Calculated properties

With r2SCAN + spin-orbit coupling + Boltzmann transport, we obtain for CoYGe$_{2}$ (No. 63) (remark: the same calculation in r2SCAN missed its lab check) a phonon-limited resistivity at 373 K (along a) of 22.7 μΩ cm, a phonon-limited resistivity at 373 K (along b) of 79.2 μΩ cm, a phonon-limited resistivity at 373 K (along c) of 18.3 μΩ cm and a phonon-limited resistivity at 373 K (averaged over directions) of 27.0 μΩ cm.
With RPBE on r2SCAN geometries, we obtain for a cobalt substitutional on molybdenum (Co$_{\mathrm{Mo}}$) in AlMo$_{3}$ (No. 223) a magnetic moment of Co of 0.51 μB.
With BEEF-vdW on rescaled rev-vdW-DF2 geometries, we obtain for inward diffusion of F at the Ni/Si-terminated NiSi(111) surface (axes b < a < c, the most weakly bound atom of an adsorbed layer of 5.2 F atoms/nm² (4 per cell), with the others left on the surface, from its most stable site on the surface to that up to 2.15 Å deep) (remark: not checked against measurements; a whole plane shifted sideways, so it may depend on the slab's size; the saddle leads to a state with another adatom moved) an overall barrier (without zero-point energy) of 4.17 eV.
Calculations on a pair made of a carbon-site vacancy and a nitrogen substitutional on carbon (V$_{\mathrm{C}}$–N$_{\mathrm{C}}$) in 4H-SiC (at the h site of C and the k site of C, spin moment 1 μB in charge state 0 and 0 μB in charge state -1) with r2SCAN + one-dimensional multiphonon theory with HSE06 coupling (remark: from an extrapolated curve; other routes probably dominate; such values missed their lab check badly, and real capture can be far faster) yield a direct multiphonon capture cross-section at 300 K (hole capture at charge -1) of 5.5e-20 cm².
With TASK on r2SCAN geometries, we obtain for Zn2SnO4 (P4122) with Si on 12.5% of the Sn sites (1.5×10²¹ cm⁻³) (periodic array of neutral dopants, at the undoped r2SCAN lattice, no spin-orbit coupling) (remark: the same calculation in HSE06 missed its lab check; other states lie between the host-like edges) a calculated change in the band gap on doping (between the host-like band edges) of 0.017 eV.
Calculations on an O atom (bonded to 2 In and 1 Ga; 3.00 Å from the defect) at an O vacancy holding one H (charge -1; as H on metal; the missing O was bonded to 2 In and 1 Ga; nearest metals In at 1.9 Å, In at 2.1 Å, Ga at 2.4 Å, Ga at 3.3 Å and Ga at 3.4 Å) in non-crystalline In–Ga–Zn oxide with [In]:[Ga]:[Zn] = 3:2:1 with DFT-r2SCAN (remark: such values missed their lab check; a learned potential made the glass; it may ionize in a larger cell; metals trap two of the electrons, and in HSE06 such forms are almost never as stable as charge +1) yield a quadrupole coupling C_Q of ¹⁷O of 5.22 MHz and a field-gradient asymmetry η of 0.18.
With rev-vdW-DF2//r2SCAN+rVV10, we obtain for the etch step *NH2 + *NH → *N + NH3(g) (NH3 forming from NH2 and a neighbouring NH; once the site has reacted with 3 HF) on clean ZrN(100) (A = 1.36 nm² per surface cell) (remark: not checked against measurements; its electronic state is in doubt; the initial surface may have a lower form) a reaction energy (to the separated products) of 0.84 eV and a reaction energy (to the adsorbed products, before desorption) of -0.65 eV.
Calculations on gaseous ZrCpCl3 (name: trichloro(cyclopentadienyl)zirconium) with binary-encounter-Bethe (BEB) theory on G0W0 levels//ωB97X-D3(BJ) (remark: not checked against measurements) yield a total electron-impact ionization cross section at 70 eV of 25.9 Å², a total electron-impact ionization cross section at 100 eV of 25.0 Å², a total electron-impact ionization cross section at 200 eV of 19.4 Å², a total electron-impact ionization cross section at 500 eV of 11.2 Å² and a total electron-impact ionization cross section at 1000 eV of 6.77 Å².